First-principles data

the reaction Ir(CO)* → Ir* + CO* on Al/Ir-terminated IrAl(110) precovered with 6.8 Al(CH3) per nm², 1.02 nm² cell by RPBE//rev-vdW-DF2 (remark: the barrier may be too high, as the path starts above the reactants' lowest state) => activation barrier from the adsorbed reactant 3.27 eV, energy of the transition state less that on the clean surface, both relative to the gas 0.61 eV
the reaction Co(iPr-amd)2* → Co(iPr-amd)* + iPr-amd* on Si-terminated CoSi2(111) precovered with 2.0 N(CH3)2 per nm², 1.49 nm² cell, iPr-amd: N,N'-diisopropylacetamidinate by optB88-vdW//rev-vdW-DF2 (remark: the same calculation in rev-vdW-DF2 missed its lab check on clean surfaces' barriers; a lower path may have been missed; only an estimate, as no saddle converged) => activation barrier from the adsorbed reactant 0.63 eV, energy of the transition state relative to the gas-phase reactant -1.15 eV
reaction Al(CH3CH(CH2)CH3)2(acac)* → Al(CH3CH(CH2)CH3)2* + acac* on Al/Cu-terminated θ-CuAl2(101), acac: acetylacetonate by optB88-vdW//rev-vdW-DF2 (remark: the same calculation in rev-vdW-DF2 missed its lab check; the top lies below the separated reactants or products) => activation barrier from the adsorbed reactant 0.09 eV, energy of the transition state relative to the gas-phase reactant -1.31 eV
Si2H6* dissociation into SiH3SiH2* and H* on Si-terminated NbSi2(10-12) with 6.5 preadsorbed Br atoms per nm², slab area 1.53 × 10⁻¹⁴ cm² per cell by RPBE//rev-vdW-DF2 (remark: the surface itself rearranges; an adsorbed state may be short-lived; the saddle has no imaginary mode on a rigid slab; DFT didn't follow the whole path; the reactant is unbound in this method, so this means little) => activation barrier from the adsorbed reactant 1.10 eV
dissociation of adsorbed C2H4 into CH2CH* and H* on Al-terminated NiAl(100) by optB88-vdW//rev-vdW-DF2 (remark: the same calculation in rev-vdW-DF2 missed its lab check) => activation barrier from the adsorbed reactant 1.32 eV, energy of the transition state relative to the gas-phase reactant -0.53 eV
surface reaction Ta(CH3)3Cl2* → Ta(CH3)3Cl* + Cl* on aluminum-terminated Al3Ta(110) precovered with 5.0 C2H5/nm², slab area 1.4 × 10⁻¹⁴ cm² per cell by rev-vdW-DF2 (remark: this method missed its lab check on clean surfaces' barriers; the barrier may be too high, as the path starts above the reactants' lowest state; the layer rearranges into a higher form than its reference, and a lower one may exist) => activation barrier from the adsorbed reactant 1.15 eV, energy of the transition state relative to the gas-phase reactant 0.72 eV
splitting of CH3CH(CH3)NCHCHNC(CH2)CH3* into CH3CH(CH3)NCH* and CH3C(CH2)NCH* on the (010) face of NiSi terminated by nickel and silicon (b the shortest axis, c the longest) by rev-vdW-DF2 (remark: this method missed its lab check; the saddle has no imaginary mode on a rigid slab) => activation barrier from the adsorbed reactant 1.43 eV, energy of the transition state relative to the gas-phase reactant -2.75 eV
reaction Ru(Me-amd)2(CO)2* → Ru(Me-amd)(CO)2* + Me-amd* on Al-terminated RuAl(100) precovered with 14.9 Al per nm², 1.61 nm² cell, Me-amd: N,N'-dimethylacetamidinate by r2SCAN+rVV10//rev-vdW-DF2 (remark: the same calculation in rev-vdW-DF2 missed its lab check on clean surfaces' barriers; the surface itself rearranges; the layer is metastable; DFT didn't follow the whole path) => activation barrier from the adsorbed reactant 0.57 eV, energy of the transition state relative to the gas-phase reactant -1.95 eV